First-principles data

Crystal; Space group; System; Method; Calculated lowest direct band-gap energy E_dir [eV]
Tl2CdGeS4; I-42m; -; MGGAC; 1.436
ScInS3; P21/m; -; LDA; 1.641
(11-20)-oriented RbCaCl3 surface; R3c; 15.1 Å film; HSE06; 6.164
CaO2; Pna21; -; r2SCAN; 4.102